At the r2SCAN+D3(BJ) level, Ag6Ge2O7 (P21, #4) (+2% uniaxial strain along [001]) shows a ΔE vs. the undeformed cell of 0.503 meV/atom and a uniaxial stress (tension positive) of 0.542 GPa. At the r2SCAN+D3(BJ) level, Cu2BiSbS2Cl4 (Amm2) shows a heat of formation of -0.72 eV atom⁻¹. According to B3PW91, Ga8Te5Se3 (Pm, #6) (Pm order with 19% unlike pairs) (remark: doubtful: it includes the strain energy of another functional's geometry) has an energy measured from that of the Pm ordering with an unlike-pair fraction of 36% of 0.741 meV/atom. At the PET-OMAD-S (machine-learned potential) level, Zr5TaGe4 (P4/m, #83) shows a GH of 73.89 GPa, a polycrystalline Young's modulus (Hill) of 185.7 GPa, an elastic modulus C11 of 236.4 GPa, an elastic modulus C12 of 78.34 GPa, an elastic modulus C13 of 87.69 GPa and an elastic modulus C33 of 172.0 GPa. At the r2SCAN level, tetragonal perovskite SrRuO3 (I4/mcm, #140) (-1.2% biaxial strain in the (100) plane) shows a density of states within about 0.2 eV of the Fermi energy of 0.241 states/eV per atom, a spin polarization ratio near the Fermi energy of -90.71 %, a largest local magnetic moment (spin contribution) of 1.420 μ_B, a ΔE vs. the undeformed cell of 3.761 meV/atom and an average in-plane stress (σxx + σyy)/2 (tensile > 0) of -3.938 GPa. Experimentally, unstrained SrRuO3 (perovskite, Pnma) has an ordered moment of 1.4 μB (for Ru, neutron diffraction). According to PBEsol, Mg2LiAlSe4 (I-42m, #121) has an average electron effective mass of 0.21 mₑ. According to r2SCAN, CsIO3 (R3m) (-2.4% biaxial strain in the (0001) plane) (remark: doubtful: two programs disagree under PBEsol) has an average electron effective mass of 0.56 mₑ. According to HSE06+D3(BJ), C3H5N3O4 (Cc, #9) (at 6 GPa) has a computed VBM–CBM gap of 4.58 eV. At the r2SCAN level, Ta2Nb2VN5 (P-6m2, #187) (+3% biaxial strain in the (0001) plane, other dimensions held) shows a density of states within about 0.2 eV of the Fermi energy of 0.076 states/eV per atom, a ΔE vs. the undeformed cell of 44.96 meV/atom and an average in-plane stress (σxx + σyy)/2 (tensile > 0) of 21.74 GPa. According to PET-OMat-S (machine-learned potential), MgZnAg4Si2S8 (Amm2, #38) has an average volume per atom of 21.7 Å³ per atom. According to LDA, Fe2Pd3 (Cmcm, #63) (spins parallel) has a net spin moment of 1.34 μB per atom. At the PBEsol+DMFT level, ZnHfNbC (P2/m, #10) shows a largest long-lived d-shell local moment in the paramagnetic state of 0.119 μ_B, a largest equal-time local magnetic moment of any d shell of 1.709 μ_B and a quasi-particle mass in units of the bare band mass of 1.045.